DFT results

Compound; Space group; System; Functional; Remark; Result
Ti5Au; P4/mmm, no. 123; -; PET-OMat-S (machine-learned potential); -; lowest optical phonon frequency at Γ (imaginary shown as negative) 74.58 cm⁻¹
Ni4Cu3; I4/mmm, no. 139; -; MACE-MPA-0 (machine-learned potential); -; lowest optical phonon frequency at Γ (imaginary shown as negative) 80.68 cm⁻¹
CuSnPAs; I212121, no. 24; -; PET-OMat-S (machine-learned potential); -; lowest optical phonon frequency at Γ (imaginary shown as negative) 71.03 cm⁻¹
CoPt7; I4/mmm, no. 139; -; PET-OMat-S (machine-learned potential); -; lowest optical phonon frequency at Γ (imaginary shown as negative) 73.95 cm⁻¹
TaNiAgAl; F-43m, no. 216; -; vdW-DF3-opt1; -; lowest optical phonon frequency at Γ (imaginary shown as negative) 140.9 cm⁻¹
Hf4AuAsO2; P-6m2, no. 187; -; MACE-MPA-0 (machine-learned potential); -; lowest optical phonon frequency at Γ (imaginary shown as negative) 40.53 cm⁻¹
ordered GaInSe1.5Te1.5; P2/m, no. 10; -; rVV10; -; lowest optical phonon frequency at Γ (imaginary shown as negative) -99.53 cm⁻¹
C16H30Si2; P-1; -; r2SCAN+D3(BJ); -; lowest optical phonon frequency at Γ (imaginary shown as negative) 45.43 cm⁻¹
PuS; P63/mmc, no. 194; initial structure: NiAs type; SevenNet-0 (machine-learned potential); doubtful: it relaxed to a cell whose proportions differ from the given one's by over 8%; lowest optical phonon frequency at Γ (imaginary shown as negative) 57.12 cm⁻¹
Li3GaN2; Ia-3, no. 206; -; DFT-r2SCAN; -; "lowest optical phonon frequency at Γ (imaginary shown as negative) 149.4 cm⁻¹; ⟨ε∞⟩ 4.747; isotropically averaged refractive index n(λ → ∞) 2.179; extraordinary minus ordinary refractive index 0.000"
Ni3Cu7; C2/m; -; EAM (force field); -; lowest optical phonon frequency at Γ (imaginary shown as negative) 95.65 cm⁻¹
V3MoN2; P3m1, no. 156; -; DFT-HSE06; -; lowest optical phonon frequency at Γ (imaginary shown as negative) 61.04 cm⁻¹
CeCu2Si2; I4/mmm; -; DFT-PBEsol; -; lowest optical phonon frequency at Γ (imaginary shown as negative) 86.49 cm⁻¹
La4Al3; R-3, no. 148; -; PET-OMAD-S (machine-learned potential); -; lowest optical phonon frequency at Γ (imaginary shown as negative) -26.92 cm⁻¹
KHgBr3; Pm-3m; -; HSE12s; -; lowest optical phonon frequency at Γ (imaginary shown as negative) -40.52 cm⁻¹
Ta5W3; Im-3m, no. 229; -; DFT-PBEsol; -; lowest optical phonon frequency at Γ (imaginary shown as negative) 124.7 cm⁻¹